First-principles data

compound; symmetry; case; theory; calculated minimum vertical band gap [eV]
orthorhombic ordered Sn0.5Si0.5O2; Cmmm, orthorhombic; in the unit cell of GeSiO4; GW (G0W0 from PBEsol); 6.458
tetragonal ordered Hf0.5Zr0.5O2; P-4m2, tetragonal; under biaxial strain of +1.5% in the (100) plane; LAK; 4.966
monoclinic Sc3GaAl2N6; Cm, monoclinic; -; PBE; 2.884
trigonal BaK2S2; P-3m1, trigonal; +1% [11-20] uniaxial strain; B3PW91; 4.322